Q: What does RPBE//rev-vdW-DF2 give for the surface reaction NbI* + H* → Nb* + HI* on the Si-terminated NbSi2(10-12) surface (remark: this method puts whole depositions too far uphill; the surface itself rearranges)?
A: The ΔE_rxn (species adsorbed separately) is 2.50 eV.

Task: estimate the RPBE//rev-vdW-DF2 result for the reaction AlCpCl2* → AlCl2* + (Cp)* on Al/Rh-terminated RhAl(110) (remark: this method puts whole depositions too far uphill).
Answer: ΔE_rxn (species adsorbed separately) -0.19 eV

Task: estimate the optB88-vdW//rev-vdW-DF2 result for CCHCHC(C)O* dissociation into CCHCHCO* and C* on Ir(211) (remark: not checked against measurements).
Answer: ΔE_rxn (species adsorbed separately) -0.29 eV

Task: estimate the RPBE//rev-vdW-DF2 result for the loss of one CH3CH(CH2)CH3 ligand from Al(CH3CH(CH2)CH3)2(acac)* to form Al(CH3CH(CH2)CH3)(acac)* and CH3CH(CH2)CH3* on the Al/Ni termination of NiAl(110) (acac: acetylacetonate) (remark: this method puts whole depositions too far uphill).
Answer: ΔE_rxn (species adsorbed separately) -0.89 eV

Q: What does rev-vdW-DF2 give for the reaction Ru(cod)(CO)3* → Ru(cod)(CO)2* + CO* on Ru(0001) (cod: 1,5-cyclooctadiene) (remark: this method puts whole depositions too far uphill; a ligand is bound by another atom than usual)?
A: The ΔE_rxn (species adsorbed separately) is -0.42 eV.

Q: What does optB88-vdW//r2SCAN+rVV10 give for the reaction HfI4 → HfI3* + I* at a full inhibitor layer of butanethiol (bound by BuSH → C4H9* + S* + ½ H2; 2.7 per nm²) on clean W(110) (1.48 nm² cell) (remark: not checked against measurements; the inhibitors move aside, over an unknown barrier)?
A: The ΔE_rxn (separated reactants → adsorbed products) is -1.32 eV.

Q: What does RPBE//rev-vdW-DF2 give for O-assisted acetylacetonate decomposition (acac* + O* → CH3C(O)CHC(CH2)O* + OH*) on Mo(321) (acac: acetylacetonate) (remark: not checked against measurements)?
A: The ΔE_rxn (species adsorbed separately) is 0.19 eV.

Task: estimate the rev-vdW-DF2//r2SCAN+rVV10 result for the reaction Ru(CO)3(tmm·H)* + H2 → Ru(CO)2(tmm·H)(H2)* + CO on β-Si3N4(0001) with 6.0 OH and 6.0 NH per nm², carrying the product of O-H* + Ru(tmm)(CO)3 → O-Ru(CO)3(tmm·H)* (1.50 nm² cell) (remark: not checked against measurements; the slab has a lower form).
Answer: ΔE_rxn (separated reactants → adsorbed products) 0.76 eV, reaction energy between isolated reactants and isolated products 0.88 eV and desorption energy of the gaseous by-product 0.13 eV